DFT (r2SCAN) run on Zr10In3Bi3 (P-62m, hexagonal) finished: plasma frequency = 2.29 eV, rms Fermi velocity = 3.01 ×10⁵ m/s, resistivity times mean free path = 30.5 ×10⁻¹⁶ Ω m², lowest plasma frequency = 1.93 eV, highest plasma frequency = 2.89 eV, resistivity times mean free path along best axis = 21.6 ×10⁻¹⁶ Ω m²
r²SCAN+rVV10 run on MgAl2TeSe3 (P1) finished: electrons per atom (filled shells, Al 3p) = 1.7, electrons per atom (filled shells, Te 5s) = 1.7, band centre from the valence band top (filled shells, Te 5s) = -10.30 eV, electrons per atom (filled shells, Te 5p) = 4.6, band centre from the valence band top (filled shells, Te 5p) = -1.57 eV, electrons per atom (filled shells, Se 4p) = 4.8
r²SCAN shifted to the HSE06 gap run on Rb2PbHgF6 (Fm-3m) finished: refractive index at long wavelengths = 1.65, electronic permittivity = 2.73, refractive index at 589 nm = 1.70, Abbe number = 19, onset of direct absorption at 1 per μm = 4.17 eV, computed onset above band gap = 0.82 eV
DFT (r2SCAN) run on half-Heusler MnPtSn finished: electrons per atom (filled shells, Sn 5p) = 3.0, band centre from the Fermi level (filled shells, Sn 5p) = -3.22 eV
DFT (r2SCAN) run on BiZrSbO6 (P-31c, trigonal) finished: volume = 13.9 Å³ per atom
DFT (r2SCAN) run on Sc3Pt2Zn3 (P-62m, hexagonal) finished: absorption of a small sphere in water (400 to 700 nm) = 21 μm²/μm³, absorption of a small sphere in water (700 to 1350 nm) = 5.1 μm²/μm³
r²SCAN+rVV10 run on EuLuAgTe3 (Cmcm, orthorhombic) finished: volume = 29.1 Å³ per atom
r²SCAN+rVV10 run on LiLuP2S6 (C2/c, monoclinic) finished: electron mass within layers = 0.86 m_e, electron density of states mass = 2.0 m_e, effective density of conduction states at 300 K = 7.1e+19 per cm³, distance to the next conduction band = 0.00 eV, hole mass = 2.5 m_e, hole mass within layers = 2.3 m_e
DFT (r2SCAN) run on UCoGe (P63/mmc) finished: sizes of spin moments (with spin-orbit coupling, U) = 1.95 μB, sizes of spin moments (with spin-orbit coupling, Co) = 1.42 μB, net spin moment (with spin-orbit coupling) = 0.92 μB per formula unit
DFT (r2SCAN) run on Ag8Zn2Al (C2/m) finished: reflectance (450 nm) = 62 %, reflectance (550 nm) = 75 %, reflectance (633 nm) = 89 %, reflectance (650 nm) = 90 %
DFT (r2SCAN) run on ScTa2Ru3 (P4/mmm, tetragonal) finished: unscreened plasma energy of free electrons = 3.91 eV, least unscreened plasma energy over polarisations = 2.40 eV, lowest plasmon = 15.66 eV, sunlight absorbed by an opaque piece = 45 %, daylight through a 10 nm film = 18 %, width of hyperbolic range = 0.00 eV
r²SCAN+rVV10 run on Tl6Te3S (C2/m) finished: mean Bader basin volume (Tl) = 30.1 Å³, mean Bader basin volume (Te) = 38.4 Å³, mean Bader basin volume (S) = 27.3 Å³
r²SCAN+rVV10 run on Bi2MnTe4 (R-3m) finished: distance to the next valence band of its spin = 0.03 eV
r²SCAN+rVV10 run on Au2In2SeS3 (C2, monoclinic) finished: density = 6.73 g/cm³
DFT (r2SCAN) run on TmCo4B4 (P42/nmc, tetragonal) finished: electrons per atom (filled shells, Tm 5d) = 2.2, band centre from the Fermi level (filled shells, Tm 5d) = -3.94 eV, electrons per atom (filled shells, Co 3d) = 7.8, band centre from the Fermi level (filled shells, Co 3d) = -2.49 eV, electrons per atom (filled shells, B 2p) = 2.6, band centre from the Fermi level (filled shells, B 2p) = -4.67 eV
r²SCAN+rVV10 run on La3SnSb2 (Immm, orthorhombic) finished: wavelength (dip in reflectance) = 540 nm, reflectance (dip in reflectance) = 32 %